Computed values

With rev-vdW-DF2, we obtain for Hg5SeTe4 (No. 139) a N(E) within ~0.2 eV of EF of 0.591 states/eV per atom, a modulus of rigidity (Hill average) of 19.04 GPa, a modulus of elasticity (Hill average) of 50.63 GPa, a second-order elastic constant C11 of 77.27 GPa, a second-order elastic constant C12 of 46.44 GPa and a second-order elastic constant C13 of 30.44 GPa.

With DFT-r2SCAN, we obtain for MoReS4 (No. 187) a N(E) within ~0.2 eV of EF of 0.396 states/eV per atom, a spin polarization ratio near the Fermi energy of 58.84 % and a largest atomic spin magnetic moment of 0.673 μ_B.

With DFT-PBE, we obtain for rock-salt YSe (Fm-3m) a N(E) within ~0.2 eV of EF of 0.522 states/eV per atom and an average electron speed at the Fermi level of 8.099 10⁵ m/s.

Calculations on Ru2Pt (No. 194) (on the lattice of Ru2Ni) with WC yield a N(E) within ~0.2 eV of EF of 0.969 states/eV per atom.

With DFT-PBE, we obtain for TaMoIn6 (P4/mmm) (+0.5% biaxial strain in the (100) plane) (remark: doubtful) a N(E) within ~0.2 eV of EF of 0.288 states/eV per atom and a spin polarization ratio near the Fermi energy of 24.86 %.

Calculations on rhodium silicide (No. 14) (-3.6% uniaxial strain along [001], other dimensions held) with DFT-PBEsol (remark: doubtful: the average over energy may be far from the value at the Fermi level itself, and can even change the other way) yield a N(E) within ~0.2 eV of EF of 0.074 states/eV per atom.

With DFT-PBEsol, we obtain for GeV2Te4 (No. 119) a N(E) within ~0.2 eV of EF of 0.715 states/eV per atom, a spin polarization ratio near the Fermi energy of 95.22 % and a largest atomic spin magnetic moment of 2.105 μ_B.

Calculations on VFeC (No. 156) (+1.6% uniaxial strain along [0001], other dimensions held) with revPBE yield a N(E) within ~0.2 eV of EF of 0.920 states/eV per atom, an average electron speed at the Fermi level of 2.222 10⁵ m/s, a spin polarization ratio near the Fermi energy of 21.09 %, a largest atomic spin magnetic moment of 1.402 μ_B, an E_strain of 2.443 meV atom⁻¹ and an applied uniaxial stress (σ > 0 for tension) of 4.972 GPa.

Calculations on Co3Fe (Pm-3m) with revPBE yield a N(E) within ~0.2 eV of EF of 1.015 states/eV per atom, an average electron speed at the Fermi level of 3.432 10⁵ m/s, a spin polarization ratio near the Fermi energy of -68.14 % and a largest atomic spin magnetic moment of 2.663 μ_B.

Calculations on WNbO4 (No. 187) (-1% biaxial strain in the (0001) plane) with PBE+D3(BJ) yield a N(E) within ~0.2 eV of EF of 0.438 states/eV per atom, an E_strain of 4.886 meV atom⁻¹ and an average in-plane stress (σxx + σyy)/2 (tensile > 0) of -6.420 GPa.

With optB88-vdW, we obtain for LaIrSi3 (No. 107) (-1% biaxial strain in the (001) plane) a N(E) within ~0.2 eV of EF of 0.307 states/eV per atom, an E_strain of 2.611 meV atom⁻¹ and an average in-plane stress (σxx + σyy)/2 (tensile > 0) of -2.256 GPa.

Calculations on Ru2Co3Cu5 (No. 187) with DFT-PBE yield a N(E) within ~0.2 eV of EF of 0.829 states/eV per atom, a spin polarization ratio near the Fermi energy of -14.70 % and a largest atomic spin magnetic moment of 1.427 μ_B.

Calculations on NbMoN2 (No. 164) (-3% uniaxial strain along [0001]) with DFT (LDA) yield a N(E) within ~0.2 eV of EF of 0.391 states/eV per atom and an average electron speed at the Fermi level of 5.997 10⁵ m/s.

With DFT-PBE, we obtain for K2OsI5Br (No. 107) a N(E) within ~0.2 eV of EF of 0.575 states/eV per atom, a spin polarization ratio near the Fermi energy of -98.96 % and a largest atomic spin magnetic moment of 1.284 μ_B.

Calculations on TaSn2S5Se (P3m1) with r2SCAN+D3(BJ) yield a N(E) within ~0.2 eV of EF of 0.236 states/eV per atom.

With DFT-PBEsol, we obtain for Cs2AuMnCl6 (No. 164) a N(E) within ~0.2 eV of EF of 0.605 states/eV per atom, a spin polarization ratio near the Fermi energy of 58.20 % and a largest atomic spin magnetic moment of 4.244 μ_B.

Calculations on CuIn (No. 166) with DFT-PBE yield a N(E) within ~0.2 eV of EF of 0.374 states/eV per atom.

With vdW-DF, we obtain for SnHgSeTe (No. 6) (+0.8% biaxial strain in the (100) plane) (remark: doubtful: the k-mesh, or the interpolation on it, may be too coarse) a N(E) within ~0.2 eV of EF of 0.367 states/eV per atom.

With LAK, we obtain for Ti3Hf2C2N3 (Imm2) (+1% biaxial strain in the (001) plane) a N(E) within ~0.2 eV of EF of 0.324 states/eV per atom.

Calculations on Re2SSe3 (No. 156) (on the lattice of W2SSe3) with r2SCAN+rVV10 yield a N(E) within ~0.2 eV of EF of 0.813 states/eV per atom.

Calculations on MoAlN (No. 129) with BLYP yield a N(E) within ~0.2 eV of EF of 0.448 states/eV per atom.

Calculations on PtFe (No. 123) (on the lattice of NiFe) with DFT-PBEsol yield a N(E) within ~0.2 eV of EF of 1.331 states/eV per atom, an average electron speed at the Fermi level of 3.436 10⁵ m/s, a spin polarization ratio near the Fermi energy of 9.68 % and a largest atomic spin magnetic moment of 2.013 μ_B. Experimentally, unstrained PtFe (CuAuI type, P4/mmm) has an ordered moment of 2.8 μB (for Fe, 300 K, atomically ordered).

Calculations on Nb2CN (Imm2) (+0.5% biaxial strain in the (001) plane) with DFT-PBE yield a N(E) within ~0.2 eV of EF of 0.529 states/eV per atom, an average electron speed at the Fermi level of 3.329 10⁵ m/s, an E_strain of 1.095 meV atom⁻¹ and an average in-plane stress (σxx + σyy)/2 (tensile > 0) of 3.245 GPa.

Calculations on InScO3 (Pm-3m) with DFT-PBEsol yield a N(E) within ~0.2 eV of EF of 0.501 states/eV per atom.